With r2SCAN+rVV10, we obtain for tetragonal Ni3P(110) on a zircon-type HfSiO4(100) substrate (remark: this method failed a lab check: work of separation) a work of separation (WoS) of 0.87 J m⁻².

Calculations on CaFe2O4-type SrY2O4(001) on a tetragonal InGaP2(100) [zincblende (110)] substrate with r2SCAN+rVV10 yield a work of separation (WoS) of 0.82 J m⁻², a minimum interfacial distance of 1.69 Å and an interfacial dipole shift of -1.83 eV.

With r2SCAN+rVV10, we obtain for I-42d CuInSe2(103) on I-42d AgInS2(103), fit 3 an interfacial separation energy per unit area of 1.52 J m⁻², a minimum distance across the interface of 2.28 Å and a potential step due to the interface dipole of -0.63 eV.

Calculations on trigonal BaMg2Sb2(0001) on a foordite SnNb2O6(100) substrate with r2SCAN+rVV10 yield a work of separation (WoS) of 0.64 J m⁻², a minimum interfacial distance of 1.94 Å and an interfacial dipole shift of 0.30 eV.

With r2SCAN+rVV10, we obtain for AlB2-type ThNi2(10-11) on a D0a Cu3Al(021) substrate a work of separation (WoS) of 2.97 J m⁻², a minimum interfacial distance of 2.40 Å and a work function of the film minus that of the substrate of -1.29 eV.

With r2SCAN+rVV10, we obtain for cubic ScAl3(111) on an orthorhombic Ge2ON2(100) substrate (remark: this method failed a lab check: work of separation) a work of separation (WoS) of 3.20 J m⁻².

Calculations on I-42d MgSiAs2(110) on I-42d CdSiAs2(110) with r2SCAN+rVV10 yield an interfacial separation energy per unit area of 1.63 J m⁻², a minimum distance across the interface of 2.36 Å and a potential step due to the interface dipole of -0.18 eV.

Calculations on ζ-Fe2N-structured V2C(111) with a Ca(111) overlayer with r2SCAN+rVV10 yield an interfacial cleavage energy of 2.13 J m⁻², an interfacial work of adhesion (bounded above by 2γ of the metal) of 1.12 J m⁻², a wetting angle θ of 0 ° and an interface spacing of 1.66 Å.

With r2SCAN+rVV10, we obtain for Sc-terminated aluminium diboride-structured ScB2(0001) with a Tl(0001) overlayer an interfacial cleavage energy of 1.74 J m⁻², an interfacial work of adhesion (bounded above by 2γ of the metal) of 0.94 J m⁻², a wetting angle θ of 0 ° and an interface spacing of 2.59 Å.

Calculations on hexagonal Ho(10-10) on a tetragonal Pb2ZrTiO6(110) [perovskite (100)] substrate with r2SCAN+rVV10 (remark: this method failed a lab check: work of separation) yield a work of separation (WoS) of 3.13 J m⁻².

Calculations on trigonal Nd2O2Se(01-11) on a cubic CsH(100) substrate with r2SCAN+rVV10 yield a work of separation (WoS) of 0.35 J m⁻², a minimum interfacial distance of 2.46 Å and an interfacial dipole shift of 1.68 eV.

With r2SCAN+rVV10, we obtain for tetragonal SnO2(110) on a cubic BAs(110) substrate a work of separation (WoS) of 1.27 J m⁻², a minimum interfacial distance of 1.39 Å and an interfacial dipole shift of 0.94 eV.

Calculations on tetragonal Si3Ge(112) [diamond structure (110)] on a B3 BeTe(110) substrate with r2SCAN+rVV10 yield an interfacial separation energy per unit area of 1.78 J m⁻², a minimum distance across the interface of 2.23 Å and a potential step due to the interface dipole of 0.56 eV.

Calculations on rutile-type IrO2(100) on a trigonal Ho2O2Se(01-11) substrate with r2SCAN+rVV10 (remark: this method failed a lab check: work of separation) yield a work of separation (WoS) of 1.62 J m⁻².

With r2SCAN+rVV10, we obtain for C(111) (diamond type) with a Ni(111) overlayer (remark: this method failed its lab check) an interfacial cleavage energy of 2.25 J m⁻², an interfacial work of adhesion (bounded above by 2γ of the metal) of 2.25 J m⁻² and a wetting angle θ of 95 °. In the lab, Ni on C (graphite) shows a work of adhesion of 2.985 J/m² (1773 K, liquid metal, not carbon-saturated, wetting angle).

With r2SCAN+rVV10, we obtain for cubic ZrRh3(100) on a monoclinic Sc2Si2O7(110) substrate (remark: this method failed a lab check: work of separation) a work of separation (WoS) of 1.52 J m⁻².

With r2SCAN+rVV10, we obtain for Ir(111) on KBr(110) (rock salt structure) (remark: this method failed a lab check: a work of adhesion's change between two substrates) an interfacial cleavage energy of 0.58 J m⁻², an interfacial work of adhesion (bounded above by 2γ of the metal) of 0.58 J m⁻² and a wetting angle θ of 143 °.

With r2SCAN+rVV10, we obtain for orthorhombic PtSi(100) on a FeB-type TiB(001) substrate a work of separation (WoS) of 3.79 J m⁻², a minimum interfacial distance of 1.94 Å and a work function of the film minus that of the substrate of 1.20 eV.

Calculations on NaCl-type KH(110) on an orthorhombic Ca3GeO(121) substrate with r2SCAN+rVV10 yield a work of separation (WoS) of 0.74 J m⁻², a minimum interfacial distance of 2.24 Å and an interfacial dipole shift of -1.38 eV.

With r2SCAN+rVV10, we obtain for cubic ScSe(100) on an antiferroelectric PbZrO3(001) substrate (remark: this method failed a lab check: work of separation) a work of separation (WoS) of 1.02 J m⁻².

Calculations on orthorhombic Bi2TeO6(010) on a monoclinic Lu2WO6(100) substrate with r2SCAN+rVV10 yield a work of separation (WoS) of 1.57 J m⁻², a minimum interfacial distance of 2.10 Å and an interfacial dipole shift of 0.85 eV.

With r2SCAN+rVV10, we obtain for hexagonal Ta2GaC(0001) on an orthorhombic Ag2SeO4(001) substrate (remark: this method failed a lab check: work of separation) a work of separation (WoS) of 5.49 J m⁻².

Calculations on P-4m2 AlInP2(100) [zincblende (110)] on P-4m2 InGaP2(100) [zincblende (110)] with r2SCAN+rVV10 yield an interfacial separation energy per unit area of 2.09 J m⁻², a minimum distance across the interface of 2.36 Å and a potential step due to the interface dipole of -0.12 eV.

With r2SCAN+rVV10, we obtain for hcp Er(0001) on a hexagonal WS2(0001) substrate (remark: this method failed a lab check: work of separation) a work of separation (WoS) of 1.51 J m⁻².